Calculated properties

PBEsol gives Li2FeCoO4 (space group R-3m) (remark: doubtful: the cells may be in different spin or electronic states, so their differences needn't come from the stated change) a largest spin moment on one atom of 0.869 μB and an energy relative to the C2/m structure of -58.23 meV/atom.

r2SCAN predicts that scandium chromium oxide (Sc₂CrO₅) (space group Cmc2₁) has a largest spin moment on one atom of 2.110 μB.

PBE gives intermetallic Mg₁₁La₅Co₆ (space group Cmmm) a largest spin moment on one atom of 0.590 μB.

PBE+U predicts that rubidium potassium manganese fluoride (RbKMn₂F₁₀) (space group Pmc2₁) has a largest spin moment on one atom of 2.960 μB.

PBE+U predicts that PbFe2TiO6 (space group R3) (+1% biaxial strain in the (0001) plane) has a largest spin moment on one atom of 4.117 μB.

LDA predicts that Fe₂BiSbO₆ (space group Cm) has a largest spin moment on one atom of 3.473 μB.

HSE06 gives manganese nickel chloride (MnNiCl₄) (space group Cmmm) (sheared by +0.75% between the [001] and [010] axes) a largest spin moment on one atom of 4.528 μB.

r2SCAN gives KCr7O12 (space group R-3) a largest spin moment on one atom of 3.010 μB.

r2SCAN predicts that MnSbO₃ (space group C2/c) (in the ferromagnetic phase) has a largest spin moment on one atom of 3.983 μB.

r2SCAN gives Ag4CrSnO6 (space group P6322) a largest spin moment on one atom of 2.830 μB.

HSE06 gives cadmium tin copper oxide (CdSnCu₂O₄) (space group C2) a largest spin moment on one atom of 0.691 μB.

PBE gives a sheet of VSe2 (on the lattice of NbSe2) a largest spin moment on one atom of 1.006 μB.